DFT results

Task: estimate the r²SCAN result for a LaSi/AlSb(110) stack.
Answer: interface energy per unit area -0.13 J/m2

Task: estimate the r²SCAN result for an ErAs/Si(111) stack.
Answer: interface energy per unit area 0.24 J/m2

Q: What does r²SCAN give for Ti3Ga on AlN(0001)?
A: The interface energy per unit area is 0.82 J/m2.

Q: What does r²SCAN give for a Ti5Si3/3C-SiC(110) stack?
A: The interface energy per unit area is 2.03 J/m2.

Q: What does r²SCAN give for a CaSi/Ge(111) stack?
A: The interface energy per unit area is 0.23 J/m2.

Q: What does r²SCAN give for a ScGe/6H-SiC(000-1) stack?
A: The interface energy per unit area is 1.69 J/m2.

Task: estimate the r²SCAN result for a Ga/AlGaN2(10-10) stack.
Answer: interface energy per unit area 1.31 J/m2

Task: estimate the r²SCAN result for a ZrNi/diamond(110) stack.
Answer: interface energy per unit area 3.16 J/m2

Task: estimate the r²SCAN result for a Zr2Si/InAlAs2(001) stack.
Answer: interface energy per unit area 0.22 J/m2

Task: estimate the r²SCAN result for a V/H-terminated diamond(100) stack.
Answer: interface energy per unit area 2.73 J/m2

Task: estimate the r²SCAN result for a LaIr2/SiGe(110) stack.
Answer: interface energy per unit area -0.22 J/m2

Q: What does r²SCAN give for RhTe2 on AlN(0001)?
A: The interface energy per unit area is 2.13 J/m2.